Calculated properties

reaction Co(Cp)* → Co(cyclo[CCHCHCHCH])* + H* on Co/Si-terminated CoSi(100); RPBE//rev-vdW-DF2; activation barrier from the adsorbed reactant 1.04 eV
monoclinic (P21/c) ZrO2 with Lu on 18.8% of the cation sites and compensating vacancies on 4.69% of the O sites, stress-free, one quasi-random Zr26Lu6O61 cell; r2SCAN (remark: not checked against measurements; the polar phase is strongly distorted; the monoclinic phase is strongly distorted); energy relative to the polar Pca21 phase -30.7 meV per formula unit
C vacancy in a stack of monoclinic HfO2(001) between TaC(001) electrodes, 4.4 Å deep in the electrode from interface 1, site with 6 Ta nearest neighbours, areal density 7.5×10¹³ cm⁻²; LAK (remark: one site in one model; not checked against measurements); formation energy at the electrode's Fermi level (against graphite) 0.13 eV
cleavage of SiF3N(CH3)2* into N(CH3)2* and SiF3* on PtSi(011) terminated by Si (axis convention b < a < c); RPBE//rev-vdW-DF2; energy of the transition state relative to the gas-phase reactant 0.72 eV
diamond cubic silicon (#227), Cl at a substitutional site (ClSi), net spin moment: 0 μB for charge +1, 1 μB for charge 0; DD-r2SCAN (remark: the spin is unsure; may be a broken-symmetry spin state; such values missed their lab check); emission width at 0 K (electron capture at charge +1) 0.03 eV; emission width at 0 K (hole capture at charge 0) 0.08 eV
SiCl4 adsorbed on Ni/Si-terminated NiSi(010) (axes b < a < c); detailed balance with unit sticking on r2SCAN+rVV10//rev-vdW-DF2 (remark: the same calculation in rev-vdW-DF2 missed its lab check on binding energies); log10 of the desorption rate constant in s⁻¹ (200 °C) 11.4; log10 of the desorption rate constant in s⁻¹ (300 °C) 12.0; log10 of the desorption rate constant in s⁻¹ (400 °C) 12.5
hydroxylated (111)-oriented slab of bixbyite Y2O3 with 3.1 bridged OH groups per nm², surface O atom (bonded to 4 Y; 1.8 Å below the surface's top heavy atom; one of 12 alike); r2SCAN+rVV10; shortest bond length O-Y 2.23 Å; longest bond length O-Y 2.34 Å
the gas-phase reaction YCp3(PH3) → YCp3 + PH3; a collision-limit estimate on ωB97M-V//PBE0-D3(BJ) (remark: not checked against measurements; at the collision or kT/h limit); log10 of an upper bound on the high-pressure rate constant in s⁻¹ (300 °C) 13.1
first intermediate in the aqueous cleavage of the Si-O bond of Si(OH)3-OSiH3 (a cluster model of SiO2) by HF with acetic acid, 3 further explicit waters, etchant at 1 mol/L, its parts already together, associative path; at this point: adduct; B3LYP-D4/C-PCM; Si-O distance (bond to the leaving group) 1.756 Å; Si-F distance (new bond) 1.728 Å; angle between the new bond and the bond to the leaving group 179 degrees
gas-phase addition of H2 to CrO2Cl2 to form Cr(OH)2Cl2; ωB97M-V//ωB97X-D3(BJ); Eckart tunneling factor at the highest transition state (100 °C, singlet path) 15; Eckart tunneling factor at the highest transition state (200 °C, singlet path) 3.8; Eckart tunneling factor at the highest transition state (300 °C, singlet path) 2.3; Eckart tunneling factor at the highest transition state (400 °C, singlet path) 1.8
the gas-phase dissociative electron attachment e⁻ + RuO2I → RuOI⁻ + O; PBE0-D3(BJ)//ωB97X-D3(BJ) (remark: not checked against measurements); thermochemical threshold energy at 0 K 2.22 eV
MeOH adsorbed on aminated monoclinic HfO2(001), with 3.8 bridging NH2 and 3.8 bridging OH per nm², coverage 0.95 per nm², intact; r2SCAN+rVV10 (remark: the surface is metastable, as it has a lower form); shortest bond from adsorbate O to surface Hf 2.39 Å; shortest hydrogen bond (O-H···O, from the adsorbate's H to the acceptor) 1.82 Å; largest change in O-H bond length on adsorption 0.028 Å; largest change in C-O bond length on adsorption 0.007 Å; largest change in C-H bond length on adsorption -0.007 Å
a parallel bilayer of CdI2-type ZnCl2 on H-MoTe2 in AbA BcA stacking, sites lettered from the bottom, anions in capitals, strained to a common lattice; optB86b-vdW (remark: not checked against measurements; sensitive to the choice of valence shells); interlayer spacing between the facing atomic planes 3.356 Å
SiMe3(NMe2) adsorbed on bare β-Si3N4(0001), molecular adsorption, coverage 0.67 nm⁻²; ωB97M-V//r2SCAN+rVV10 (remark: not checked against measurements; the surface is metastable, as it has a lower form; at best metastable, as a reacted form is lower in r2SCAN+rVV10); adsorption energy (negative if bound) -2.62 eV
amorphous SiO2 with 4.1×10¹⁴ OH/cm², (cyclopentadienyl)trimethoxohafnium adsorbed on a full inhibitor layer of (dimethylamino)trimethylsilane (bound by SiMe3(NMe2) + H* → SiC3H9* + C2H7N; 2.8 per nm²), less one molecule per cell,, simulation cell cross-section 1.45 nm²; transition-state theory on HSE06-D3(BJ)//r2SCAN+rVV10 (remark: not checked against measurements; one patch of a glass that a learned potential made; the slab has a lower form; with estimated vibrations); Arrhenius activation energy of molecular desorption (250 °C) 0.65 eV; log10 of the rate constant of molecular desorption in s⁻¹ (150 °C) 10.5; log10 of the rate constant of molecular desorption in s⁻¹ (250 °C) 12.0; log10 of the rate constant of molecular desorption in s⁻¹ (350 °C) 13.0
Ru_Ti in TiSi2(111) (C54 phase, Si-terminated, site depth 1.0 Å), indices refer to a cell with a < b < c; r2SCAN+rVV10 on rescaled rev-vdW-DF2 geometries (remark: the same calculation in rev-vdW-DF2 missed its lab check on pure metals; the clean surface is partly reconstructed); substitution energy (Ru taken from solid Ru, Ti returned to solid Ti) -0.12 eV; segregation energy (from the like site 4.7 Å deep, negative if this site is favored) -0.83 eV
polar orthorhombic (Pca21) ZrO2 with Si on 6.25% of the cation sites, (001) film at -2% biaxial strain, one quasi-random Zr30Si2O64 cell; r2SCAN (remark: not checked against measurements); mean static permittivity (at fixed strain) 26.2; static permittivity normal to the film (at fixed strain) 32.6; mean optical permittivity 4.92; static permittivity along the long axis a (at fixed strain) 19.3; static permittivity along b (at fixed strain) 26.8; static permittivity along the polar axis c (at fixed strain) 32.6
H2O2 + SiH(SiH3)2(SiH2OH) → H2O + SiH(SiH3)2(OSiH2OH) (in water), non-ionized species at 1 mol·L⁻¹ in pure water, solvent not modeled explicitly; LC-ωPBE-D3(BJ)/SMD//B3LYP-D4 (remark: checked against only a few measurements); Gibbs energy of reaction at 25 °C -499.8 kJ/mol
CoO (100) surface, no adsorbates, ligand transfer O* + Hhfac → O-H* + hfac*, which hands hfac to a top Co atom (originally bonded to 5 O), 1.42 nm^2 surface supercell; HSE06-D3(BJ)//r2SCAN+rVV10 (remark: not checked against measurements; a structure isn't fully relaxed); reaction energy (from the separated reactants to the product) -1.64 eV
bare (100) face of TiN, surface Ti atom (bonded to 5 N, and to Cl of the adsorbate; 0.1 Å below the adsorbate-free surface's top heavy atom; one of 3 alike) beside intact adsorbed AlCl3, at a coverage of 0.86/nm²; r2SCAN ΔSCF on r2SCAN+rVV10 geometries (remark: its lab check passed, but had no case like this); core-level Ti 2p3/2 binding-energy shift (relative to the substrate's own line) 0.06 eV; initial-state part of the Ti 2p3/2 shift (relative to the substrate's own line) 0.15 eV; final-state (screening) part of the Ti 2p3/2 shift (relative to the substrate's own line) -0.09 eV
Mo(CH2CHCH2)Cp(CO)2 adsorbed on Mo(110); optB88-vdW//rev-vdW-DF2 (remark: the same calculation in rev-vdW-DF2 missed its lab check); adsorption energy (negative if bound) -4.85 eV; formation energy (against Mo(s), CH4(g), H2O(g) and H2(g)) 7.36 eV
(111) face of iridium with one indium atom incorporated substitutionally in its first atomic layer; rev-vdW-DF2 (remark: this method missed its lab check on pure metals); substitution energy (In taken from gaseous InH3 minus 3/2 H2, Ir returned to solid Ir) -3.43 eV; segregation energy (from the like site 4.4 Å deep, negative if this site is favored) -2.15 eV
Li/Ti co-substituted wurtzite GaN with cation-site fractions of 12.5% Li and 25% Ti, zero external stress, random alloy modelled by one Ga30Ti12Li6N48 SQS; HSE06 (remark: the same calculation in r2SCAN+rVV10 missed its lab check); optical permittivity perpendicular to c 5.61; optical permittivity along c 5.90
bare TiN(100) vs. amorphous SiO2 (4.1 OH nm⁻²), initial uptake of tricarbonyl(trimethylenemethane)ruthenium after the inhibitor HCOOH (100 Pa; a full layer wherever it stays), precursor pressure at the surface 10 Pa; transition-state theory on optB88-vdW//r2SCAN+rVV10 (no better than guessing on published processes) (remark: r2SCAN+rVV10 missed its lab check on sticking probabilities; first steps on ideal surfaces, not a film's selectivity; one patch of a glass that a learned potential made; the limits are for a further step that takes 1 s or no time; the reference surface relaxed to a lower form; the slab has a lower form; this approach missed its lab check on selectivity; uptake on SiO2 is rough; uptake on TiN(100) is rough); lower limit of log10 of the uptake rate on TiN(100) over that on SiO2 (150 °C) -6.5; lower limit of log10 of the uptake rate on TiN(100) over that on SiO2 (250 °C) -5.1; lower limit of log10 of the uptake rate on TiN(100) over that on SiO2 (350 °C) -4.2; upper limit of log10 of the uptake rate on TiN(100) over that on SiO2 (150 °C) 0.9; upper limit of log10 of the uptake rate on TiN(100) over that on SiO2 (250 °C) 0.9; upper limit of log10 of the uptake rate on TiN(100) over that on SiO2 (350 °C) 1.0
H interstitial close to the Si(001)/Si3N4 interface, 1.3 Å into the amorphous Si3N4 from interface 2, bonded to 1 N at charge +1, bonded to 1 Si at charge -1, Fermi level at the VBM of Si, against H2 molecules; HSE06 (remark: one site in one model; its depth differs with its charge; not checked against measurements); formation energy (charge -1) 1.46 eV
tungsten-doped monoclinic Hf0.5Zr0.5O2, S.G. P21/c, cation-site fractions 6.25% W and 3.12% compensating vacancies, zero external stress, random alloy modelled by one Zr15Hf14W2O64 SQS; r2SCAN+rVV10 (remark: not checked against measurements); mean optical permittivity 4.84
one added water molecule (whole or as two hydroxyls) in amorphous In-Ga oxide (In:Ga = 3:1), at a site beside a void where it rests at charge 0 as two hydroxyls, with O bonded to In at 2.08 Å, In at 2.18 Å, and O bonded to Ga at 2.02 Å, In at 2.11 Å, Fermi level at the conduction band minimum, against water vapour; r2SCAN (remark: a learned potential made the glass; not checked against measurements, and a related check on crystals missed; without dispersion; one site in one model); formation energy (charge 0) -0.88 eV
atomic F adsorbed on hydroxylated bixbyite In2O3(111), with 3.4 bridging OH per nm², surface coverage 0.56 /nm²; rev-vdW-DF2//r2SCAN+rVV10 (remark: not checked against measurements; the gap nearly closes, so it's sensitive to the cell and method); adsorption energy (negative if bound) -2.61 eV; adsorption energy (against half a free F2 molecule) -1.43 eV
gaseous NiCp2, name: bis(cyclopentadienyl)nickel; B2GP-PLYP-D3(BJ)//ωB97X-D3(BJ) (remark: the singlet is spin-contaminated, so the true gap is probably about twice this); electronic energy of the singlet relative to the triplet 0.42 eV
an SnS-type monolayer of GeS, in a form with no polar shift, on the polar form's lattice; HSE06 on r2SCAN+rVV10 geometries (remark: not checked against measurements); energy relative to the polar form 824.44 meV per 4-atom cell
Ir(CH2CHCH2)2(CH2CCH2) adsorbed on Si-terminated IrSi(011) (axes b < a < c); rev-vdW-DF2; net Bader charge on the adsorbate -2.34 e; work function change on adsorption (one adsorbate per 1.57 nm²) -0.67 eV; highest harmonic wavenumber of the adsorbate 3092 cm-1
gas-phase reaction PtCp2 + H2O → PtCp(OH) + CpH; transition-state theory on r2SCAN-D4//PBE0-D3(BJ) (remark: not checked against measurements; the saddle lies below the separated products; the barrier from the reactants' complex may be much higher); log10 of the rate per molecule in s⁻¹ under 100 Pa of the co-reactant (200 °C) -2.7; log10 of the rate per molecule in s⁻¹ under 100 Pa of the co-reactant (300 °C) -0.8; log10 of the rate per molecule in s⁻¹ under 100 Pa of the co-reactant (400 °C) -0.3